crystal & symmetry & functional & result \\
\hline
fcc palladium & - & DFT-r2SCAN & near-Fermi-level density of states (DOS, window half-width ≈ 0.2 eV) 2.067 states/eV per atom; mean magnitude of the group velocity on the Fermi surface 2.874 10⁵ m/s \\
Al4C2Ge & R3m & DFT (LDA) & volume 14.1 Å3/atom \\
Ba3GeS4 & Pm-3m & MACE-MPA-0 (machine-learned potential) & isotropic shear modulus μ (Hill approximation) 24.97 GPa; Hill-averaged Young's modulus 63.50 GPa; C$_{11}$ 102.1 GPa; C$_{12}$ 18.45 GPa; C$_{44}$ 17.44 GPa; isotropic Poisson ratio (VRH) 0.272 \\
ZrCo$_6$Ge$_3$Si$_3$ & P$\bar{6}$m2 & DFT-PBEsol & formation energy from the elements -0.57 eV per atom \\